Calculated properties

In experiments on MnO2 (α, I4/m), the thermal conductivity is 0.65 W/(m K) (300 K, n-type, hydrothermally synthesized sample). cubic MnO2 (No. 227) was studied in Boltzmann equation in r2SCAN+U (remark: without scattering by spins), where its ratio of κ_ph along the most conductive direction to that along the least conductive (300 K, Boltzmann equation, r²SCAN+U) equals 1.00, its smallest principal value of the lattice thermal conductivity tensor at room temperature from the Boltzmann transport equation with r²SCAN+U equals 49.58 W/m·K and its r2SCAN+U direction-averaged lattice thermal conductivity κ_L at room temperature equals 49.58 W/m·K.
The (111) surface of Ca4Rh3 (I-43d) was studied in DFT-r2SCAN (remark: perhaps lowered by a distortion), where its surface energy γ equals 0.27 J/m^2.